First-principles data

PBEsol on HSE06 geometries predicts that the complex formed by S on a lattice site and Zn on a lattice site (S_Si–Zn_Si) in diamond cubic Si (space group #227) (charge +1, spin 1/2, about Cs symmetry, nucleus: Si with 4 Si at 2.36 to 2.37 Å, 3.83 Å from the atom with the most spin, mean of 2 alike) (remark: probably depends on the cell's size; the isotropic part lacks core polarization) has a ²⁹Si a_iso of -6.54 MHz and an anisotropic ²⁹Si hyperfine constant b (A∥ = a + 2b) of -3.30 MHz.
DD-PBE0 on HSE06 geometries gives Pd on Si's site in 4H-SiC (space group P63mc) (4H polytype, charge -1, spin 3/2, on the hexagonal site of Si, about C3v symmetry, nucleus: Si with 4 C at 1.83 to 1.90 Å, 3.09 Å from the atom with the most spin, mean of 6 alike) (remark: the isotropic part lacks core polarization) a ²⁹Si a_iso of 0.51 MHz and an anisotropic ²⁹Si hyperfine constant b (A∥ = a + 2b) of -0.25 MHz.